Computed values

AsBa2LuO6 in #225 was studied in r2SCAN, where its lowest optical-branch frequency at the BZ center (negative for an imaginary mode) equals 127.5 cm-1, its orientationally averaged electronic relative permittivity εr,∞ equals 4.209, its zero-frequency electronic refractive index (directional average) equals 2.052 and its birefringence Δn (ne − no) equals 0.000.

Within LDA+SOC, Cs2MgPbSe4 in #121 (on the lattice of Cs2MgPbTe4) is found to have a lowest optical-branch frequency at the BZ center (negative for an imaginary mode) of 25.75 cm-1.

Within HSE06, VW3 in #65 is found to have a lowest optical-branch frequency at the BZ center (negative for an imaginary mode) of 104.2 cm-1.

Within MEAM (force field), L12 FePt3 (+1.6% biaxial strain in the (001) plane, other dimensions held) (remark: not the ground state) is found to have a lowest optical-branch frequency at the BZ center (negative for an imaginary mode) of 111.3 cm-1.

Within PET-OMat-S (machine-learned potential), In2LaNi4Sc in #187 is found to have a lowest optical-branch frequency at the BZ center (negative for an imaginary mode) of 70.21 cm-1.

Within HSE06+D3, S2Te in #166 (-1% biaxial strain in the (0001) plane) is found to have a lowest optical-branch frequency at the BZ center (negative for an imaginary mode) of -66.94 cm-1.

Rb2AgNbO4 in I-42m (on the lattice of Rb2KNbO4) was studied in PBEsol, where its lowest optical-branch frequency at the BZ center (negative for an imaginary mode) equals -104.2 cm-1.

BaFMgSb in #129 was studied in PBEsol, where its lowest optical-branch frequency at the BZ center (negative for an imaginary mode) equals 65.71 cm-1.

Within PET-OMAD-S (machine-learned potential), AgCuSb in #216 is found to have a lowest optical-branch frequency at the BZ center (negative for an imaginary mode) of 91.32 cm-1.

NiRh2Ta in #123 was studied in PBEsol, where its lowest optical-branch frequency at the BZ center (negative for an imaginary mode) equals 127.7 cm-1, its phonon contribution to the basal-plane electrical resistivity at 300 K equals 18.16 micro-ohm cm, its ρph(300 K) along c equals 20.75 micro-ohm cm, its EPC constant λ equals 0.274 and its 300 K electron mean free path equals 7.235 nm.

InGa3BAs5 in R3m was studied in PBEsol, where its lowest optical-branch frequency at the BZ center (negative for an imaginary mode) equals 36.35 cm-1.

Within LDA, BiTe2Tl in #160 is found to have a lowest optical-branch frequency at the BZ center (negative for an imaginary mode) of 46.49 cm-1.